## MgTaNbO6 in P-42_1m, #113, biaxially strained by +3% in the (100) plane, cell otherwise fixed
DFT-PBEsol results
average distance from each atom to its closest neighbor: 2.014 Å
shortest Mg nearest-neighbour distance: 2.137 Å
longest Mg–neighbour distance in the first coordination sphere: 2.197 Å

## Ti3Pd4NiSi8 in Pm, #6, under uniaxial strain of -1.5% in the [100] direction, other dimensions fixed
DFT-PBE results
average distance from each atom to its closest neighbor: 2.421 Å
shortest Si nearest-neighbour distance: 2.331 Å
longest Si–neighbour distance in the first coordination sphere: 2.996 Å

## GaBO2S in Ima2, #46, [010]–[001] shear strain: +3.6%
DFT-PBEsol results
average distance from each atom to its closest neighbor: 1.668 Å
shortest B nearest-neighbour distance: 1.365 Å
longest B–neighbour distance in the first coordination sphere: 1.418 Å

## LuAl2GaO6 in R3, on the lattice of ScAl2GaO6
DFT (r2SCAN) results
average distance from each atom to its closest neighbor: 1.893 Å
average nearest-neighbor distance at the 6-coordinate Lu site: 2.212 Å